compound	space group	system	method	remark	formation enthalpy [eV atom⁻¹]
ZrSiC$_2$	P3m1	-	PBEsol	-	-0.04
Zr$_2$S$_3$Te	P3m1	-	r2SCAN+rVV10	doubtful: it includes the strain energy of another functional's geometry	-1.45
PtSSe	P3m1	ordering with P3m1 symmetry, 25% of pairs unlike	r2SCAN+D3(BJ)	doubtful: it includes the strain energy of another functional's geometry	-0.45
Ta$_3$Mo$_4$ intermetallic	C2/m	-	PBE	-	-0.17
In2TeSe	R3m	-	PBE+D3(BJ)+SOC	-	-0.35
ruthenium platinum nickel silicide (RuPt$_2$NiSi$_4$)	Pm	-	LDA	doubtful: it includes the strain energy of another functional's geometry	-0.68
MnFeCo$_2$ intermetallic	Cmm2	-	PBE	-	0.07
TaCoRe intermetallic	P3m1	-	PBE	-	0.06
MgScGaSnN$_4$	Pm	-	PET-OMat-S (machine-learned potential)	-	-0.70
indium gallium aluminum nitride (In$_2$GaAlN$_4$)	Cm	-	SevenNet-l3i5 (machine-learned potential)	-	-0.40
magnesium cobalt tin oxide (MgCo$_2$SnO$_6$)	Amm2	-	PBE+U	-	-1.66
strontium titanium tantalum oxide (Sr$_2$TiTaO$_6$)	P4/mmm	-	PBE	-	-3.10